Compound & Symmetry & Case & Method & Remark & a_iso(¹¹B) [MHz] & A_dip(¹¹B) (A∥ = A_iso + 2A_dip) [MHz] \\
\hline
BN & F4̄3m & H interstitial (Hᵢ), charge 0, spin 1/2, about C3v symmetry, nucleus: B with 4 N at 1.54 to 1.57 Å, 2.23 Å from the atom with the most spin, mean of 3 alike & r2SCAN on HSE06 geometries & in a test radical the isotropic part was over 25% off the all-electron value & 15.0 & -0.94 \\